Computed values

B1 rubidium fluoride | GW (G₀W₀@PBE) | calculated direct gap Eg,dir 9.043 eV; vs experiment: band gap = 10.4 eV